Computed values

We ran HSE06 on a neutral Te vacancy (site 3 of 4) in CdZn5Te6 [R3, rhombohedral] (24-atom cell) and found that its calculated widest gap near the Fermi level is 2.163 eV and its calculated gap between filled and empty levels is 2.163 eV.

We ran HISS on the (010) surface of CaCO3-IIIb [P-1] (12.1 Å film) and found that its ionization potential is 8.31 eV.

When SrPdZnGe2 [I-4m2, tetragonal] is calculated with HSE06, the calculated band gap is 0.00 eV.

We ran PBEsol on GaFe3N4 [P-43m, cubic] and found that its bulk modulus is 256 GPa.

When In at the Ge position (3-fold site) in ZrGe2N4 [R3m, rhombohedral] (1 in 8) is calculated with SCAN0 (remark: doubtful: a hybrid seldom loses a moment, so this one has probably kept a false state from its start), the calculated widest gap near the Fermi level is 2.731 eV, the calculated gap between filled and empty levels is 0.000 eV, the net spin moment of the cell is 0.000 μB and the largest spin moment on one atom is 0.000 μB.

When Mg2Sn3GeO6 [Cm] is calculated with r2SCAN, the volume is 16.5 Å³ per atom.

We ran PBEsol+DMFT on H at the O position in eta-carbide-type Ti4Cu2O (1 in 4) and found that its largest lasting moment of a d shell in the paramagnet is 0.487 μB and its largest instantaneous moment of a d shell is 1.692 μB.

We ran PET-OMat-S (machine-learned potential) on the Mg2NiSi (10-10) surface [P6_3/mmc, hexagonal] (7.1 Å film) and found that its surface energy is 1.38 J/m².

We ran HSE06 on MgMnSTe [Pmc21] and found that its calculated band gap is 2.50 eV.

When neutral antisite Ga on the Cr sublattice in TaCrGaC [P-6m2, hexagonal] (32-atom cell) is calculated with GAM (remark: doubtful), the net spin moment of the cell is 13.16 μB.

We ran PBEsol on the La3ZnIn2 (10-10) surface [P-3m1, trigonal] (4.7 Å film) and found that its density of states within about 0.2 eV of the Fermi level is 1.089 states/eV per atom.

We ran r2SCAN on neutral antisite Ru on the Rh sublattice in YRuRh2C [P4/mmm, tetragonal] (30-atom cell, from the pure elements) and found that its defect formation energy is 0.40 eV.

When BaPdO3 [C2/m, monoclinic] is calculated with vdW-DF-cx, the hole mass (harmonic mean over directions) is 2.270 m_e.

When C at the S position (site 4 of 5) in ZnS [Cm, monoclinic] (1 in 20) is calculated with DD-RSH-CAM, the calculated widest gap near the Fermi level is 2.136 eV, the calculated gap between filled and empty levels is 0.000 eV, the net spin moment of the cell is 2 μB and the largest spin moment on one atom is 0.722 μB. When undoped ZnS (sphalerite, F-43m) is measured, the band gap is 3.6 eV (at Γ).

We ran MS0 on Nb2TiVS6O2 [C2/m, monoclinic] and found that its net moment is 0.19 μB per atom.

We ran LDA on RbLaSiC4N8 [I-4] and found that its calculated widest gap near the Fermi level is 4.215 eV and its calculated gap between filled and empty levels is 4.215 eV.